* Si0.5Ge0.5(100)-(2×1), with one H on each dimer atom, then modified (added HF: 3.3 per nm²), recoil ejection of SiHF from the surface, kick along the outward normal to the group SiHF as a whole, which has 2 Si-Ge bonds to the surface and whose Si lies 3.13 Å below the highest atom, 1.22 nm² cell at 0 K: DFT-r2SCAN mean length of its Si-Ge bonds to the surface (before the kick) 2.38 Å, Si-H bond length within the group (before the kick) 1.48 Å, Si-F bond length within the group (before the kick) 1.62 Å, total Bader charge of the group (before the kick) 0.19 e